Calculations on the reaction Si-O + H2S → Si-SH + H-O of one molecule with one Si-O bond in OSG network (SiCOH) of composition Si27C18O45H54 with 1.5 silicon atoms per CH3 group (at the transition state for one 1.63 Å bond selected for low TS energy, attacked Si coordinated to 3 O and 1 C, leaving O to 2 Si at 140° to that bond) with r²SCAN+rVV10 (remark: the glass is a bond-switching model) yield a distance between the attacked Si and the leaving O of 2.04 Å, a Si(attacked)–S(molecule) distance of 2.32 Å, a distance between the S of the molecule and the transferred H of 2.20 Å and an interatomic distance between the departing O and the migrating H of 0.98 Å.
With HISS, we obtain for an O3≡Ge• dangling bond near the GeO2/Ge(001) interface (3.6 Å into the a-GeO2 from interface 2) (remark: one site in one model; not converged with the cell's size; the same calculation in HSE06 missed its lab check) an E_t − E_v (+1/0), Ge of 0.13 eV.
With r²SCAN on r²SCAN+rVV10 geometries, we obtain for a free-standing (-111) film of 6 cation layers cut from monoclinic (P21/c) HfO2 (bare, doped with 2 N for O and 1 O vacancy per 44 Å² cell, dopants in the outermost cation layer) (remark: the same calculation in r2SCAN+rVV10 missed its lab check) a segregation energy E_seg relative to the slab center (negative = favorable) of -0.551 eV per N.
Calculations on the reaction [Cr(H2O)6]³⁺ + C2O4²⁻ ⇌ [Cr(C2O4)(H2O)4]⁺ + 2 H2O in aqueous solution (ligand, in any protonation state: oxalate) with ωB97M-V/SMD//B3LYP-D4 with 12 explicit outer waters (remark: this method missed its lab check; the method's mean absolute error on like measurements is 1.8 log units) yield a log₁₀ K_bind (25 °C) of 11.2 and a standard Gibbs free energy change for the reaction at 25 °C of -64.0 kJ mol⁻¹.
With r²SCAN, we obtain for an In atom (with a share of the trapped electrons; neighbours O at 2.07, 2.13 and 2.32 Å; nearest metal In at 2.99 Å; 2.37 Å from the defect) at an O vacancy holding one H (charge -1; as H on metal; the missing O was bonded to 3 In; nearest metals In at 2.1 Å, In at 2.4 Å, In at 2.5 Å, In at 3.2 Å and In at 3.6 Å) in In2O3 (amorphous) (remark: such values missed their lab check, which had only other elements; a learned potential made the glass; it may ionize in a larger cell; metals trap two of the electrons, and in HSE06 such forms are almost never as stable as charge +1; includes a lasting rearrangement of the glass) a ¹¹⁵In quadrupolar coupling constant C_Q of -376 MHz and an electric field gradient asymmetry parameter of 0.64.
With GGA-PBEsol, we obtain for Ge diffusion in bulk fcc Au (remark: the same calculation in r2SCAN missed its lab check) a substitutional Ge energy relative to the most stable Ge site there of 0.00 eV and a substitutional germanium–gold vacancy pair energy relative to the most stable germanium state there of 0.49 eV.
Calculations on an O atom (bonded to 2 In, 1 Ga and 1 Zn; 3.75 Å from the defect) at an O vacancy holding one H (charge +1; as H on metal; the missing O was bonded to 1 In and 3 Ga; nearest metals Ga at 2.0 Å, Ga at 2.3 Å, Ga at 2.4 Å, In at 2.5 Å and Ga at 3.7 Å) in InGaZnO4 (amorphous) with r²SCAN (remark: not checked against measurements; a learned potential made the glass; without the cell's charged background, about 0.2 eV higher per unit of positive charge; with the core hole its sign may differ) yield an O 1s binding energy shift in the initial-state approximation, relative to the O mean in the pristine film of 0.07 eV and an initial-state oxygen 1s core-electron binding energy minus that of the same atom without the defect of 0.43 eV.
Calculations on the removal of one surface atom as GaF3(g) on rearranged form of fluorinated β-Ga2O3(010), with terminal F and bridging F, after replacing 2.9 O per nm² by 2 F each (simulation cell with a 1.37 nm² cross-section parallel to the surface) with HSE06//r²SCAN+rVV10 (remark: not checked against measurements; a rebuilt layer, which a real surface needn't reach; an upper bound) yield a lowest removal energy found among the sites, with any ligands supplied by the surface of 2.89 eV.
With ωB97M-V//ωB97X-D3(BJ), we obtain for Cl atom loss from gaseous CoCl(NH2) to form Co(NH2) (remark: not checked against measurements; spin-contaminated) a dissociation energy at 0 K of 4.44 eV.
With ωB97M-V/C-PCM//B3LYP-D4, we obtain for the cleavage of the Ge–Si bond by aqueous HF2⁻ in the GeHF2-SiH3 cluster model of SiGe (associative pathway, 3 additional explicit waters, etchant concentration 1 mol/L) (remark: this method missed its lab check; the change with temperature is unreliable; B3LYP-D4 and ωB97M-V disagree, so the saddle may be misplaced; ωB97M-V's barriers for Ge and SiGe are far above those from measured etch rates) a log10 k (Eyring, per bond, k in s⁻¹, 80 °C, 1 M etchant) of -10.8.
With PBEsol on rescaled r²SCAN geometries, we obtain for an unsupported (111) film with a thickness of 1.11 nm, made of Ir (Fm-3m) (slab of 5 atomic layers, ordered Cl adlayer (7.8 atoms/nm²) on the top surface, 300 K, transport along [10-1]) (remark: not checked against measurements; the adsorbed atoms are so close that they probably repel and overlap) a ballistic Landauer conductance per unit width at μ − E_F = -0.2 eV of 21.2 G₀/nm, a ballistic Landauer conductance per unit width at μ − E_F = -0.1 eV of 21.6 G₀/nm, a ballistic Landauer conductance per unit width at μ − E_F = +0.1 eV of 20.2 G₀/nm and a ballistic Landauer conductance per unit width at μ − E_F = +0.2 eV of 20.8 G₀/nm.
Calculations on the unimolecular dissociation pathway AlCl2(NCO)⁻ → NCO⁻ + AlCl2 in vacuum with ωB97M-V//ωB97X-D3(BJ) (remark: not checked against measurements) yield a dissociation energy at 0 K of 2.99 eV.